Calculated properties

## In2Al2NAs3 (Pmm2)
r2SCAN meta-GGA results
a-axis lattice constant: 4.002 angstrom
unit-cell parameter b: 7.909 angstrom
length of lattice vector c: 5.473 angstrom
volumetric mass density: 5.007 g/cm³
average distance from each atom to its closest neighbor: 2.256 angstrom
shortest Al nearest-neighbour distance: 1.903 angstrom